MgO, nearest-neighbor Ga_Mg–V_Mg pair, charge +1, spin 1, about C2v symmetry, nucleus: Mg with 6 O at 2.06 to 2.14 Å, 2.14 Å from the atom with the most spin, mean of 4 alike | PBEsol on HSE06 geometries | ²⁵Mg quadrupolar coupling constant CQ: 0.44 MHz | net spin within the atom's Voronoi cell: -0.003 electrons